Compound, Space group, Theory, Shear modulus [GPa], Tensile modulus [GPa]
GeTeO5, P-1, DFT-r2SCAN, 47, 114
FeSbO3, Cmc2_1, r2SCAN+U, 40, 102
Fe6As4O15, P-1, DFT-r2SCAN, 22, 57
Cu2HfSe3, C2/m, r2SCAN+rVV10, 28, 73
Na2Sn2O3, I2_13, DFT-r2SCAN, 26, 62
BeCoCr4O8, F-43m, r2SCAN+U, 91, 236
NaLuF4, Pnma, DFT-r2SCAN, 43, 111
Co5Pt, R-3m, DFT-r2SCAN, 82, 218
Pb2SnTa4O13, Cm, DFT-PBEsol, 75, 185
LaNiSn2, Cmcm, DFT-r2SCAN, 39, 101
spinel cadmium gallate, -, DFT-r2SCAN, 59, 159
Cs2LiCu5Se6, P4_2/nnm, DFT-r2SCAN, 17, 45
RbCuTeSe3, P2_12_12_1, DFT-r2SCAN, 10, 25
Sc2AlN, P6_3/mmc, DFT-r2SCAN, 83, 201
Sm5YN4, P2/c, DFT-r2SCAN, 43, 111
RbBa3Ca12Nb16O48, Fm-3, DFT-r2SCAN, 88, 228